* LiInSe2 (R-3m), (10-10) surface, 6.7 Å film: HSE06 ionization potential 6.4 eV
* Sr-In-Sn compound SrInSn4 (Immm): PET-OMAD-S (machine-learned potential) bulk modulus 39 GPa
* Ca2H3Br (P-3m1), neutral Ca interstitial, 54-atom cell: DD-r2SCANH calculated widest gap near the Fermi level 2.234 eV, calculated gap between filled and empty levels 1.634 eV, net spin moment of the cell 2 μB, largest spin moment on one atom 0.299 μB
* CaTi2O4-type magnesium aluminium oxide, sodium-for-magnesium substitution, 1 in every 6 substituted: TASK net spin moment of the cell 0.993 μB, largest spin moment on one atom 0.282 μB
* cubic antiperovskite Ca3GeO (Pm-3m), S substituting for O, 1 in 8: PBEsol substitution energy 3.7 eV
* CsCaSbCl6 (P312), lead-for-antimony substitution, 16.7% Pb-doped: r2SCAN net spin moment of the cell 1 μB, largest spin moment on one atom 0.094 μB
* Ti-Nb-Al compound Ti5NbAl6 (Immm), silicon-for-aluminum substitution (next to 4 Al, 2 Nb and 6 Ti), 1 in every 18 substituted: PBEsol density of states within about 0.4 eV of the Fermi level 0.753 states/eV per atom
* Y-Pd-Au compound Y2Pd2Au (P4/mbm), (100) slab, film thickness 14.8 Å: r2SCAN surface energy 1.2 J/m2
* Sr-Ca-Ni-Sn compound SrCaNi4Sn2 (P-6m2), neutral vacant strontium site, relative to the pure elements, supercell of 32 atoms: PBEsol formation energy 3.2 eV
* Ni3Sn2 (C2/m), As substituting for Sn (6-fold site), 1 in 12: r2SCAN lattice constant a 9.031 Å, lattice constant b 5.213 Å, lattice constant c 7.128 Å, mean distance from the doped site to its 6 nearest neighbours 2.497 Å, change in volume per atom -1.156 %
* Cs6OTe2 (P-3), selenium-for-tellurium substitution, 1 in every 6 substituted: HSE06 calculated widest gap near the Fermi level 2.669 eV, calculated gap between filled and empty levels 2.669 eV
* Ru5GeSi4 (P4/mmm): r2SCAN lattice constant a 2.932 Å, lattice constant c 14.70 Å, density 9.068 g/cm³, mean distance to the nearest neighbour 2.531 Å, shortest distance between two atoms 2.519 Å
* Sn2PtS6 (C2/m), sheet, 1 layer: rVV10 electron affinity 5.1 eV
* ScCu5Ga6Si (scandium copper gallium silicide) (P1), middle impurity pair: r2SCAN shortest distance between the two Si atoms 3.192 Å
* NaCd4P3 (sodium cadmium phosphide) (R-3m), (11-20) slab, film thickness 8.6 Å: sX-LDA ionization potential 4.9 eV
* LaCuS2 (lanthanum copper sulfide) (P2_1/c), iodine-for-sulfur substitution (3-fold site), 1 in every 16 substituted: r2SCAN calculated widest gap near the Fermi level 1.213 eV, calculated gap between filled and empty levels 0.000 eV
* CoMnS3 (cobalt manganese sulfide) (P2_1/m), (100) slab, film thickness 17.0 Å: r2SCAN (remark: doubtful) work function 5.6 eV
* Sc2S2BrI (Pmm2), two-dimensional (2D) nanosheet, 1L nanosheet: HSE06+D3 calculated smallest direct gap 2.939 eV, hole mass (harmonic mean over directions) 0.359 m_e
* In8Al2AsPSb8 (C222): PET-OMat-S (machine-learned potential) formation energy -0.1 eV/atom
* BaMnCO3F2 (P6_3/m), chlorine-for-oxygen substitution, 1 in every 18 substituted: BLYP calculated widest gap near the Fermi level 1.254 eV, calculated gap between filled and empty levels 1.254 eV
* Zr3Nb2N5 (zirconium niobium nitride) (C2/m), (100) slab, film thickness 13.8 Å: HSE06 (remark: doubtful: it includes the strain energy of another functional's geometry) surface energy 2.6 J/m2
* SrNbNO2 (I4cm), (100) surface, 5.5 Å film: r2SCAN electron affinity 1.8 eV
* MgZn2O3 (magnesium zinc oxide) (Pmn2_1), (010) slab, film thickness 9.6 Å: HSE06 mean distance to the nearest neighbour 1.924 Å, distance between the film's outermost nuclei 8.034 Å, shortest distance between two atoms 1.864 Å
* W-Mn-Fe-Al compound WMnFeAl (F-43m): r2SCAN (remark: without LO-TO splitting) highest zone-center phonon 364 cm-1